First-principles data

Formula & Symmetry & Case & Theory & Remark & Energy of substitution [eV] \\
\hline
Al2Ga3InAs6 & #1 & Sn incorporated on the In sublattice (Sn_In), 1 in 4 & MACE-MPA-0 (machine-learned potential) & - & 0.4 \\
alpha-NiMoO4 & C2/m & Sb substituting for Ni (site 2 of 2), 1 in 4 & DFT-HSE06 & doubtful: it includes the strain energy of another functional's geometry & 3.6 \\
Ga3In4Sb7 & #8 & Zn incorporated on the In sublattice (Zn_In) (site 1 of 4), 1 in 12 & N12 & doubtful: it includes the strain energy of another functional's geometry & 0.2 \\
NiScLaS3 & #11 & P incorporated on the S sublattice (P_S) (4-fold site), 1 in 12 & DFT-r2SCAN & - & 0.9 \\
6R-TaS2 & - & Pb incorporated on the Ta sublattice (Pb_Ta) (site 2 of 2), 1 in 8 & DFT-r2SCAN & doubtful: it includes the strain energy of another functional's geometry & 4.9 \\
Mg2Pd8Zn & P4/mmm & Cd substituting for Pd (site 1 of 3), 1 in 32 & DFT-HSE06 & - & -0.9 \\
D0c AlPt3 & - & Pd incorporated on the Al sublattice (Pd_Al), 1 in 8 & DFT-r2SCAN & - & 3.5 \\
TlNa2PO4 & #121 & F incorporated on the O sublattice (F_O), 1 in 16 & DFT-PBEsol & - & 1.6 \\